[r2SCAN] Mg2TiRh3 (space group P4/mmm, tetragonal): 3d-projected local density of states at the Fermi level per eV per titanium atom = 0.35, 4d-projected local density of states at the Fermi level per eV per rhodium atom = 0.34
[r2SCAN] Sr3YMg4 (space group P4/mmm, tetragonal): 4d-projected local density of states at the Fermi level per eV per strontium atom = 0.97, 4d-projected local density of states at the Fermi level per eV per yttrium atom = 1.17
[r2SCAN] Cu7Ag (space group Cmmm, orthorhombic): 3d-projected local density of states at the Fermi level per eV per copper atom = 0.094, 4d-projected local density of states at the Fermi level per eV per silver atom = 0.054
[r2SCAN] Sc2Ni2Zn3 (space group C2/m, monoclinic): 3d-projected local density of states at the Fermi level per eV per scandium atom = 0.84, 3d-projected local density of states at the Fermi level per eV per nickel atom = 0.37, 3d-projected local density of states at the Fermi level per eV per zinc atom = 0.010